First-principles data

Calculations on a Ge substitutional on Si (Ge_Si) in α-quartz O₂Si [P3₂21] (spin state with total moment 0 μB for defect charge 0 and 1 μB for defect charge -1) with r²SCAN (remark: the same atoms are lower as another defect; one vibration describes it poorly; such barriers missed their lab check, and real ones can be far lower) yield a classical activation energy for hole capture at charge -1, from the CC diagram of 2.47 eV.